Within LAK on r2SCAN geometries, a Ga atom (bonded to 5 O; 3.69 Å from the defect) at an O vacancy (charge 0; the missing O was bonded to 2 In and 1 Ga; nearest metals Ga at 1.6 Å, In at 1.7 Å, In at 2.7 Å, In at 2.9 Å and Ga at 3.4 Å) in amorphous In-Ga mixed oxide with a molar In-to-Ga ratio of 1:2 (remark: such values missed their lab check; a learned potential made the glass; the sign means little, as η is near 1) is found to have a C_Q(⁷¹Ga) of 23.3 MHz.
Within RPBE//r2SCAN+rVV10, the reaction Ti(NMe2)3* → Ti(NMe2)2* + NMe2* (further dissociation; following Ti(NMe2)4 → Ti(NMe2)3* + NMe2*; the grafted Ti is bonded to four W of the surface) on bare W(110) (1.13 nm² cell) (remark: not checked against measurements) is found to have an activation barrier of 0.28 eV and an Ea,rev of 0.39 eV.
Brittle cleavage along a (111) sheet of Mn solutes occupying Cu lattice sites in Cu (Fm-3m) (Γ_Mn = 6.03 nm⁻² (1 per 3 primitive 2D cells), cell charge q = 0, cleaved between atomic planes spaced by 2.06 Å) was studied in r2SCAN+rVV10 on r2SCAN geometries (remark: not checked against measurements), where its relaxed work of separation W_sep (both surfaces combined) equals 3.60 J/m^2.
the elementary step SiH3SiH* → SiH3* + SiH* on CoSi2(110) with mixed Co/Si termination was studied in harmonic transition-state theory on rev-vdW-DF2 (remark: this method missed its lab check on barriers; the barrier may be far too high, as the path may not begin at the reactant's lowest pose), where its decadic logarithm of the forward rate coefficient in s⁻¹ at 200 °C equals 2.8, its decadic logarithm of the forward rate coefficient in s⁻¹ at 300 °C equals 4.7, its decadic logarithm of the forward rate coefficient in s⁻¹ at 400 °C equals 6.1 and its log10 of the reverse rate constant in s⁻¹ at 300 °C, per site at unit coverages equals 3.1.
Within harmonic transition-state theory on RPBE//rev-vdW-DF2, the reaction Cu(Cp)* + H* → Cu* + CpH* on Al/Cu-terminated θ-CuAl2(101) (remark: the saddle is only one stage's, and another may be higher; DFT didn't follow the whole path) is found to have a log10 of the forward rate coefficient in s⁻¹ per surface site at 200 °C, for unit coverages of the reactants of 4.9, a log10 of the forward rate coefficient in s⁻¹ per surface site at 300 °C, for unit coverages of the reactants of 6.4, a log10 of the forward rate coefficient in s⁻¹ per surface site at 400 °C, for unit coverages of the reactants of 7.4 and a log10 of the reverse rate constant in s⁻¹ at 300 °C, per site at unit coverages of 12.2.
A free-standing 0.47 nm thick (112) film of Al3Hf (I4/mmm) (D022 structure, 2 atomic layers) was studied in r²SCAN, where its relaxed interlayer spacing d_1,2 (layers numbered from the top) equals 2.295 Å.
a short-circuited stack of SrO-terminated SrRuO3(001) bottom electrode, tetragonal P4mm PbTiO3 (001) film and Ag(001) top electrode (17 cation planes thick, ending in TiO2, cubic perovskite SrRuO3 and fcc Ag strained to fit the film, abrupt single-domain model) was studied in r2SCAN+rVV10 (remark: not checked against measurements), where its lower principal strain of the bottom electrode to fit the film (positive if tensile) equals -1.0 %, its higher principal strain of the bottom electrode to fit the film (positive if tensile) equals -1.0 %, its lower principal strain of the top electrode to fit the film (positive if tensile) equals -5.0 % and its higher principal strain of the top electrode to fit the film (positive if tensile) equals -5.0 %.
A surface O atom (bonded to Ta, and to Ta of the adsorbate; 0.1 Å below the adsorbate-free surface's top heavy atom; one of 2 alike) beside the adsorbed product of the step O-H* + O-TaCl4* → (O)2TaCl3* + HCl (earlier: TaCl5 binds at O-H and loses Cl as HCl) on amorphous Ta2O5 surface at a coverage of 4.7 OH per nm² (surface coverage 0.79 nm⁻²) was studied in HSE06 ΔSCF on r2SCAN+rVV10 geometries (remark: its lab check passed, but had no case like this; one small patch, and a learned potential made the glass; the surface is metastable, as it has a lower form; the product may have lower forms), where its O 1s binding energy (referenced to the vacuum level of the adsorbate-free surface, calibrated to one measured line) equals 534.67 eV and its O 1s BE shift from the substrate signal equals -0.64 eV.
Within DD-PBE0 on HSE06 geometries, cobalt replacing lanthanum in hexagonal La2O3 (charge -2, spin 1, about C1 symmetry, nucleus: La with 7 O at 2.33 to 2.99 Å, 3.43 Å from the atom with the most spin, mean of 2 alike) (remark: hardly checked against measurements for such a metal; the isotropic part lacks core polarization) is found to have an isotropic hyperfine constant a_iso of ¹³⁹La of -2.84 MHz and a lanthanum-139 axial hyperfine parameter b (with A∥ = a + 2b) of -0.30 MHz.
Within r2SCAN+rVV10, the ligand transfer F* + HBr → Br* + HF, which hands Br to a top Li atom (originally bonded to 5 F) on LiF(100) (1.18 nm² cell) is found to have a Br-Li distance of the newly formed bond in the product of 2.55 Å.
The silicon-gallium pair (Si_Zr–Ga_Zr) in monoclinic ZrO2 (P2_1/c) (charge -1, atom: O with 1 Si at 1.66 Å, 1 Ga at 2.03 Å and 1 Zr at 2.15 Å, 1.7 Å from the defect) was studied in r²SCAN, where its ground-state q_Bader(O) equals -1.48 e and its change in O Bader charge relative to the perfect crystal equals -0.18 e.
Within RPBE on r2SCAN geometries, Be_i in amorphous Ru50Ta50 (inserted into the largest voids, then relaxed, average over sites) (remark: the same calculation in r2SCAN missed its lab check; a learned potential made the glass; single hops understate the barrier to diffusion) is found to have a minimum single-hop barrier of 1.17 eV.
Within rev-vdW-DF2, Ta substituting for one Ru atom in the first layer of the Ru(10-11) surface (remark: this method missed its lab check on pure metals) is found to have a reaction energy ΔE for host + Ta(s) → Ta-substituted host + Ru(s) of -0.93 eV and an E_seg (vs. equivalent site 4.4 Å deep, negative when this site is preferred) of -0.18 eV.
A Ga atom (with a share of the trapped electrons; neighbours O at 1.83, 1.85 and 1.88 Å; nearest metal Zn at 2.70 Å; 1.62 Å from the defect) at an O vacancy (charge 0; the missing O was bonded to 1 Ga and 2 Zn; nearest metals Zn at 1.6 Å, Zn at 1.6 Å, Ga at 1.6 Å, Zn at 3.3 Å and Zn at 3.4 Å) in amorphous Ga-Zn mixed oxide with a molar Ga-to-Zn ratio of 1:2 was studied in r²SCAN (remark: a learned potential made the glass), where its sphere-projected s population difference for the same atom (defective minus defect-free) equals 0.05.
Within r2SCAN ΔSCF on r2SCAN+rVV10 geometries, an N atom (bonded to 2 C and Si) of intact adsorbed SiH2(NEt2)2 on bare (010) surface of NiSi (space group Pnma, b < a and b < c) (surface coverage 0.44 nm⁻²) (remark: its lab check passed, but had no case like this; the thin slab distorts; the surface is metastable, as it has a lower form) is found to have a BE(N 1s) relative to the Fermi edge with single-line experimental calibration of 398.68 eV.
Within HSE06//r2SCAN+rVV10, the reaction H2O(g) → O(surface) + H2(g) on Ge(110) with a full H monolayer, one per outermost Ge, plus 4.4 adsorbed O per nm² (periodic surface cell, 1.36 nm² in area) (remark: r2SCAN+rVV10 missed its lab check on metals) is found to have a coverage-averaged reaction energy, 0 → this coverage of -0.04 eV.
Within r2SCAN + T-matrix and Boltzmann transport, Na on C's site in 4H-SiC (P63mc) (4H polytype, hexagonal (h) C site, charge +2, 1 unpaired electron, Na relaxed off the site, like an interstitial beside a vacancy, no free-carrier scattering, 1e20 defects/cm³, averaged over directions) (remark: this method missed its lab check on dopants that give free carriers; leaves out scattering by the defect's spin or reorientation; may not be converged in the phonon mesh) is found to have a κ_lat at 300 K with the defects modeled as pure mass disorder of 397 W m-1 K-1.
C on As's site next to a vacancy of As in zinc-blende GaAs (F-43m) (charge 0, C1 symmetry, local vibrational mode: the highest of 3, mainly a stretch of Ga-C) was studied in RPBE at r2SCAN's lattice, where its vibrational wavenumber in the harmonic approximation using a cell with 64 sites and a single k point equals 617 1/cm.
Within r2SCAN+rVV10//rev-vdW-DF2, the reaction Ni(CH2CHCH2)Cp(g) + 5 AlH3(N(CH3)3)(g) → NiAl3(s) + AlH2(CH2CHCH2)(g) + AlCp(g) + 5 N(CH3)3(g) + 13/2 H2(g) (remark: this method missed its lab check, putting depositions too far uphill) is found to have a ZPE-uncorrected reaction energy (electronic energies only) of -0.12 eV, a Gibbs reaction energy at 200 °C, all gases at 1 bar each of -4.91 eV, a Gibbs reaction energy at 300 °C, all gases at 1 bar each of -5.83 eV and a Gibbs reaction energy at 400 °C, all gases at 1 bar each of -6.76 eV.
An O atom (bonded to 1 Ga and 3 Zn at 1.86 to 2.11 Å) in amorphous Ga-Zn mixed oxide with a molar Ga-to-Zn ratio of 1:5 (undefected host, quenched structure no. 3) was studied in LAK on r2SCAN geometries (remark: such values missed their lab check; a learned potential made the glass), where its C_Q(¹⁷O) equals -2.11 MHz.
a 2-atom Mo cluster on bare Si(100), with buckled dimers (p(2×2)) (lowest form found, unreacted with the surface) was studied in r2SCAN+rVV10 (remark: this method missed its lab check; may include a change of the surface itself; the intact adatom is only metastable; rests on an intact structure that is metastable against reacting with the surface), where its cluster binding energy per atom vs. separated adatoms on the surface (positive = bound) equals 0.46 eV and its energy to remove one atom from the cluster as an isolated adatom equals 0.92 eV.
an added fluorine atom in amorphous W36Si14N50 (average over simulation cells, zero-point energy not included) was studied in r²SCAN (remark: not checked against measurements; the glass itself settled at a site, which makes this unsure; a most stable site has a host atom moved to another place, and a lower one may have been missed; a cell of the glass isn't fully settled; the settled glass's own saddles weren't calculated, which makes the barrier unsure; an unconverged hop may be higher; for H in metallic glasses such barriers are mostly above the measured ones; a learned potential made the glass), where its activation energy of the diffusion coefficient equals 3.72 eV.
Within r²SCAN, an O atom (neighbours Ga at 1.83 Å (which has 4 O), Zn at 1.88 Å (2 O), In at 2.14 Å (5 O); 2.95 Å from the defect) at an O vacancy holding one H (charge 0; as H on metal; the missing O was bonded to 2 In, 1 Ga and 1 Zn; nearest metals Zn at 1.7 Å, Ga at 1.9 Å, In at 2.3 Å, In at 2.6 Å and In at 3.9 Å) in amorphous InGaZnO4 with a low mass density of 5.24 g cm⁻³ (remark: a learned potential made the glass; this form is never the stable one in HSE06) is found to have an integrated s spin density within the atom's PAW sphere of 0.001 electrons and a l = 1 projected spin population in the atom's PAW augmentation sphere of 0.030 electrons.
a single Ag interstitial in bond-switching amorphous SiO2 of ordinary density (midgap Fermi level) was studied in r2SCAN+rVV10 on r2SCAN geometries (remark: not checked against measurements; the glass is a bond-switching model), where its energetically favoured charge state equals 1 e.
Vacancy-mediated antimony diffusion in V2N (P-31m) (V-site substitutional–vacancy pair, vacancy also on the V site) was studied in optB86b-vdW on r2SCAN geometries (remark: not checked against measurements; the host rearranges differently round the pair and the lone vacancy), where its Eb(solute–vacancy), with Eb > 0 for attraction equals 2.21 eV.
the (EtCp)Rh(COD)/O2 thermal ALD process for Rh on Rh(211) (doses: 10 Pa for 2 s then 100 Pa for 10 s, with 5 s purges, cod: 1,5-cyclooctadiene) was studied in a mean-field microkinetic model on RPBE//rev-vdW-DF2 (worse than guessing on published processes) (remark: this model missed its lab check; depends on steps whose barriers are unknown; every site acts as a step edge in the model; the precursor already loosens a ligand as it lands; the model has no sink for the precursor's carbon, so any that stays limits growth; crowding rests on a rough rule; saturation is unsure, as dense layers rebuild the surface; etching; that may be false, as this functional puts deposition too far uphill; the outcome rests on a by-product's vapour pressure, which is very unsure; etching may be this functional's error), where its net growth per cycle (GPC) of Rh at 400 °C equals -1.9 atoms/nm².
An O atom (neighbours Ga at 1.82 Å (which has 4 O), Zn at 1.92 Å (4 O), In at 2.06 Å (5 O)) in amorphous mixed oxide of indium, gallium and zinc in the atomic proportions 2:1:1 (defect-free, melt-quenched sample 7, broadened by 1 eV, energy scale aligned to the experimental peak of ZnO) was studied in r2SCAN with half a core hole (remark: not checked against measurements; a learned potential made the glass), where its O K-edge absorption intensity at the top of peak 1 of 4 (as a cross section) equals 1.04 Mb, its absolute height of the 2nd of 4 peaks in the oxygen K-edge absorption spectrum equals 1.40 Mb, its O K-edge XANES peak cross-section (peak 3 of 4) equals 0.75 Mb and its cross section at the 4th of 4 maxima in the O K-edge XANES equals 0.44 Mb.
The reaction Si-Si + HCl → Si-Cl + H-Si of one molecule with one Si-Si bond in amorphous Si44O66 (SiOₓ, x = 1.5) (at one 2.38 Å bond picked for a low transition state, with the attacked Si bonded to 3 O and 1 Si, and the leaving Si to 2 O and 2 Si at angles of 108°, 108° and 115° to the bond, before the molecule comes) was studied in r2SCAN+rVV10 (remark: the glass is a bond-switching model), where its net Bader charge of the silicon atom under attack equals 2.36 e and its Bader effective charge of the departing Si atom equals 1.84 e.
Within r2SCAN+rVV10, the etch step CH3Cl(g) → CH3 (on 3 Co) + Cl (on 3 Co) (CH3Cl breaking its C-Cl bond) on (0001)-oriented cobalt with a clean surface (periodic surface cell, 0.84 nm² in area) (remark: not checked against measurements; a higher saddle may lie on the way; the saddle covers only a later part of the step; the saddle covers only part of the step; the saddle may be that of another motion) is found to have a reverse reaction barrier of 0.36 eV.
N on O's site near the interface of Al2O3 on Al0.25Ga0.75N(0001) (1.0 Å into the amorphous Al2O3 from interface 1, the Ga face, (0001), of Al0.25Ga0.75N against Al2O3, at a site bonded to 2 Al + 1 Ga, Fermi level at the VBM of Al0.25Ga0.75N, against N2 molecules and O2 molecules) was studied in HISS (remark: one site in one model; not checked against measurements), where its E^f (q = 0) equals 4.79 eV and its E^f (q = -1) equals 7.77 eV.
Within PW6B95-D3(BJ)//ωB97X-D3(BJ), gaseous Ni(CH3NC(CH2)NCH3)(Me-amd) (Me-amd: N,N'-dimethylacetamidinate) is found to have an energy of the quartet relative to the doublet of 17.4 kJ/mol.
Within HISS, interstitial O in amorphous In-Zn oxide (In:Zn = 2:1) (at a site where it rests at charge 0 as a peroxide ion, with O bonded to In at 2.16 Å, In at 2.36 Å, In at 2.43 Å, In at 2.57 Å, and O bonded to In at 2.20 Å, In at 2.31 Å) (remark: a learned potential made the glass; not checked against measurements, and a related check on crystals missed; one site in one model; includes a lasting rearrangement of the glass) is found to have an Ec − ε(0/-2) of 0.99 eV and an ε(0/-2) − Ev of 1.78 eV.